At the r2SCAN+rVV10 level, a wurtzite Al₀.₆₇Sc₀.₃₃N(0001) film sandwiched between Ti-terminated TiN(111) electrodes under short-circuit conditions (d = 8 cation planes, chain-ordered alloy, rock-salt TiN strained to the film, ideal abrupt interfaces, one domain, Ta for the metal of the first electrode plane at the top interface, polarized away from the top interface) (remark: not checked against measurements; the electrode is strained by up to 5.6%; an electrode reconstructed) shows a Pz(film center)/Pz(bulk) of 106 %.